[DFT (r2SCAN)] Ba2ZrHfO6 [P4/mmm], Cl substituting for O (next to 1 Hf and 1 Zr), 16.7% Cl: net spin moment of the cell = 0.907 μB, largest spin moment on one atom = 0.145 μB
[PBEsol+D3(BJ)] Ga4TeSe2S [P3m1], neutral S-on-Ga antisite (site 3 of 4), 32-atom cell: net spin moment of the cell = 0.922 μB, largest spin moment on one atom = 0.422 μB
[WC] scheelite-type YAsO4 [I41/a], Hf substituting for Y, 1 in 4: net spin moment of the cell = 1 μB, largest spin moment on one atom = 0.234 μB
[PBE+D3] MgZnSiO4 [Imma], neutral Zn vacancy, 28-atom cell: net spin moment of the cell = 1.958 μB, largest spin moment on one atom = 0.244 μB
[optB88-vdW] titanium ruthenium telluride (TiRuTe) [F-43m], As substituting for Te, sublattice concentration 1/8 (remark: doubtful): net spin moment of the cell = 0.041 μB, largest spin moment on one atom = 0.005 μB
[DFT (PBE)] ScAlCTe [R3m], neutral Sc vacancy, 28 atoms/cell: net spin moment of the cell = 3 μB, largest spin moment on one atom = 0.279 μB
[DFT (PBEsol)] GaIn3O6 [R3], neutral In vacancy (site 1 of 3), 40-atom cell: net spin moment of the cell = 3 μB, largest spin moment on one atom = 0.363 μB
[PBE+D3(BJ)] L-SbOF [Pnma], S substituting for F, sublattice concentration 1/8: net spin moment of the cell = 1 μB, largest spin moment on one atom = 0.350 μB
[DFT (LDA)] ordered GaAs0.75Sb0.25 [R3m], neutral Sb vacancy, 32 atoms/cell (remark: doubtful): net spin moment of the cell = 0.406 μB, largest spin moment on one atom = 0.082 μB
[DFT (PBEsol)] spinel Hf3N4, neutral Hf vacancy (6-fold site), 28 atoms/cell (remark: doubtful: the moment doesn't fit the electron count, so bands are partly filled on this k-mesh): net spin moment of the cell = 0.760 μB, largest spin moment on one atom = 0.088 μB
[WC] CdZnGe2O6 [R3], neutral Ge vacancy (site 2 of 2), 40 atoms/cell: net spin moment of the cell = 4 μB, largest spin moment on one atom = 0.490 μB
[DFT (PBEsol)] Al4As3P [P-43m], neutral As interstitial, 64-atom cell: net spin moment of the cell = 1 μB, largest spin moment on one atom = 0.268 μB
[DFT (PBEsol)] yttrium tantalum niobium oxide (Y2TaNbO8) [C2], N substituting for O (site 2 of 4), 12.5% N-doped: net spin moment of the cell = 1 μB, largest spin moment on one atom = 0.244 μB
[DFT (r2SCAN)] SrBiO2Cl [Cmcm], Se substituting for Cl, 16.7% Se-doped: net spin moment of the cell = 1 μB, largest spin moment on one atom = 0.519 μB
[DFT (PBE)] YBi2O4Cl [P4/mmm], S substituting for Cl, sublattice concentration 1/4 (remark: doubtful: the moment doesn't fit the electron count, so bands are partly filled on this k-mesh): net spin moment of the cell = 0.853 μB, largest spin moment on one atom = 0.428 μB
[PBE+D3(BJ)] SiO2 [P6322], neutral Cu interstitial defect, 36 atoms/cell: net spin moment of the cell = 1 μB, largest spin moment on one atom = 0.422 μB
[DFT (PBEsol)] ordered Hf0.5Ti0.5O2 [Pmn21], neutral Hf vacancy, 24 atoms/cell: net spin moment of the cell = 4 μB, largest spin moment on one atom = 0.601 μB
[PBEsol+D3(BJ)-ATM] hafnium selenide (HfSe2), neutral Hf vacancy in a sheet, 36 atoms/cell (remark: doubtful: the moment doesn't fit the electron count, so bands are partly filled on this k-mesh): net spin moment of the cell = 1.5 μB, largest spin moment on one atom = 0.145 μB
[hybrid DFT (HSE06)] lithium silver oxide (LiAgO) [P-42m], Pd substituting for Li, sublattice concentration 1/8 (remark: doubtful): net spin moment of the cell = 0.000 μB, largest spin moment on one atom = 0.000 μB
[LAK] copper chromium oxide (CuCrO2) [C2/m], neutral native O interstitial, 32 atoms/cell: net spin moment of the cell = 2 μB, largest spin moment on one atom = 2.834 μB
[DFT (PBE)] half-Heusler TiCoSb [F-43m], neutral Ti vacancy, 24 atoms/cell: net spin moment of the cell = 2 μB, largest spin moment on one atom = 0.534 μB
[revPBE] ordered Ga0.25Al0.75N [P3m1], C substituting for N (site 1 of 4), sublattice concentration 1/16 (remark: doubtful): net spin moment of the cell = 0.375 μB, largest spin moment on one atom = 0.077 μB
[DFT (PBE)] ordered Ge0.5Si0.5O2 [P21], Ga substituting for Si, sublattice concentration 1/4: net spin moment of the cell = 1 μB, largest spin moment on one atom = 0.176 μB
[mBJ] cubic LiZnSb, Si substituting for Sb, sublattice concentration 1/8 (remark: doubtful): net spin moment of the cell = 0.323 μB, largest spin moment on one atom = 0.022 μB